Computed values

[PBE] tetragonal SiTe2 in I-42d, #122, (110)-oriented surface, t_film = 6.7 Å: E_vac − E_VBM = 5.1 eV
[HSE06@PBE] orthorhombic SnSiO4 in Cmmm, #65, (010)-oriented surface, t_film = 12.9 Å: calculated energy gap = 3.2 eV
[SevenNet-0+D3(BJ) (machine-learned potential)] monoclinic ScAl5N6 in C2/m, #12: ΔH_f = -1.5 eV/atom
[r2SCAN] triclinic MgZnGeSiN4 in P1, #1: hole effective mass (harmonic mean over directions) = 1.356 m₀, energy of mixing ΔE_mix (reference states: Zn2GeSiN4 and Mg2GeSiN4, both in space group P21) = -2.559 meV atom⁻¹
[PET-OMat-S+D3(BJ) (machine-learned potential)] monoclinic GeHfSn4N8 in Pm, #6: atomic volume = 16 Å3/atom
[MACE-MPA-0 (machine-learned potential)] Fe5ZnO8 in F-43m (remark: not the ground state): atomic volume = 12 Å3/atom
[PBE] cubic ZnN2O6 in Pa-3, #205, indium incorporated on the zinc sublattice (In_Zn), 1-in-4 replacement: total spin moment per cell = 1 μ_B, largest local spin magnetic moment μ_spin = 0.086 μ_B
[HSE06] orthorhombic SnSi3O8 in Cmmm, #65, neutral oxygen-site vacancy (V_O) (next to 1 O, 2 Si and 1 Sn), calculated in a cell of 24 atoms: calculated maximum gap around the Fermi energy = 4.107 eV, calculated HOMO-LUMO energy gap ΔE_HL = 4.107 eV
[r2SCAN] tetragonal Hf2ZrTiO8 in I-42m, #121, neutral hafnium-site vacancy (V_Hf), 24-atom cell, chemical potentials of the pure elements: defect formation enthalpy ΔH_f = 16.6 eV
[rev-vdW-DF2] Bi4Sb2Te4S5, 2D sheet (remark: doubtful: it includes the strain energy of another functional's geometry): ΔH_f = -0.2 eV/atom
[PBEsol] tetragonal LaSbTe in P4/nmm, #129, (100)-oriented surface, t_film = 11.1 Å (remark: doubtful: it includes the strain energy of another functional's geometry): surface energy = 1.0 J/m^2
[PBEsol] hexagonal ZrMoP in P-62m, #189, (10-10)-oriented surface, t_film = 17.9 Å: near-Fermi-level density of states (DOS, window half-width ≈ 0.2 eV) = 0.515 states/eV per atom
[r2SCAN+rVV10] hexagonal PbBr2 in P6_3mc, #186: effective mass of electrons = 0.44 m₀
[B3LYP] Ba2OI2 in Ibam: calculated maximum gap around the Fermi energy = 4.288 eV, calculated HOMO-LUMO energy gap ΔE_HL = 4.288 eV
[optB88-vdW] CdPbSeTe in P3m1, (11-20) surface, 4.6 Å film (remark: doubtful: it includes the strain energy of another functional's geometry): surface energy = 0.2 J/m^2
[PET-OMat-S (machine-learned potential)] monoclinic Ni3PtGe2Si2 in Pm, #6: compression modulus = 145 GPa
[r2SCAN+D4] zircon-type ThSiO4, (110)-oriented surface, t_film = 10.1 Å: E_vac − E_VBM = 7.3 eV
[MACE-MPA-0+D3(BJ) (machine-learned potential)] monoclinic NbVO5 in Cm, #8, (010)-oriented surface, t_film = 5.5 Å: surface energy = 0.6 J/m^2
[r2SCAN] rhombohedral Sc2FeCoO6 in R3, #146 (remark: doubtful): atomic volume = 11 Å3/atom
[PBE] monoclinic In2GaAlN4 in Pm, #6, neutral native aluminum interstitial (Al_i), calculated in a cell of 32 atoms: calculated maximum gap around the Fermi energy = 0.782 eV, calculated HOMO-LUMO energy gap ΔE_HL = 0.000 eV
[MACE-MPA-0+D3(BJ) (machine-learned potential)] monoclinic In2HfSiO7 in Cm, #8: polycrystalline transverse sound velocity = 2.605 km/s, elastic Debye temperature θ_D = 363.1 K
[PBEsol] monoclinic SnSi2O6 in C2, #5, phosphorus incorporated on the oxygen sublattice (P_O) (site 2 of 3), 1-in-24 replacement: total spin moment per cell = 1 μ_B, largest local spin magnetic moment μ_spin = 0.374 μ_B
[LDA] B2 NiAl in Pm-3m: near-Fermi-level density of states (DOS, window half-width ≈ 0.2 eV) = 0.390 states/eV per atom, Fermi velocity averaged over the Fermi surface = 7.717 10⁵ m/s
[PBE] Hf3TiO8 in Immm (remark: doubtful): effective mass of electrons = 1.39 m₀
[PBE+D3(BJ)] monoclinic SnSSe in C2/m, #12, 2D sheet, 2 layers thick: E_vac − E_CBM = 5.2 eV
[LDA] monoclinic Si in C2/m, #12, (001)-oriented surface, hydrogen-terminated film, 11.0 Å thick: E_vac − E_VBM = 5.1 eV
[Stillinger-Weber (force field)] Zn6SeSTe4 in C2: modulus of rigidity (Hill average) = 29.01 GPa, Hill Young's modulus E_H = 77.00 GPa, maximum zone-centre vibrational frequency of the computational cell = 407.4 cm-1, energy of mixing ΔE_mix (reference states: Zn3SeTe2 and Zn3STe2, both in space group C222) = 0.281 meV atom⁻¹
[PBEsol] tetragonal HfZrGeSiO8 in I-4, #82 (remark: doubtful: the k-points may have missed a band edge, or a crossing of bands): effective mass of electrons = 1.66 m₀
[LDA (VWN)] Cr in Im-3m, (111) surface, 5.7 Å film (remark: doubtful): near-Fermi-level density of states (DOS, window half-width ≈ 0.2 eV) = 1.171 states/eV per atom
[PBEsol] MgCdS2 in P4/mmm, (110) surface, 8.0 Å film: E_vac − E_CBM = 4.7 eV
[vdW-DF-cx] cubic SrBi3 in Pm-3m, #221, (111)-oriented surface, t_film = 14.4 Å: near-Fermi-level density of states (DOS, window half-width ≈ 0.2 eV) = 0.617 states/eV per atom
[PBEsol] tetragonal KAgTe in P4/nmm, #129, (100)-oriented surface, t_film = 9.4 Å: surface energy = 0.3 J/m^2